Crystal & System & Theory & Remark & Result \\
\hline
subsurface sulfur occupying an interstitial position in Ir(111) & areal sulfur concentration 1.7 nm⁻², lowest-energy configuration with the atom in the first 2.15 Å below the surface & rev-vdW-DF2 & metastable, as a structure with a displaced host atom lies lower & S vib. freq. (fixed host, min. of 3 modes) 223 1/cm; median of the three sulfur vibration frequencies in the rigid-lattice approximation 410 1/cm; highest of the three vibrational frequencies of S (host atoms fixed) 471 1/cm \\
transition state for diffusion of S into the Si-terminated tetragonal MoSi2(112) surface & between the most stable adsorbed and absorbed (≤ 2.15 Å deep) states of S, at 1.2 atoms/nm² & rev-vdW-DF2 & rough, as the saddle is mainly a motion of other atoms; the saddle leads to a state with a displaced host atom & S vib. freq. (fixed host, lower of 2 modes ⊥ to path) 309 1/cm; vibrational wavenumber of S in the frozen host (upper of two modes normal to the path) 427 1/cm \\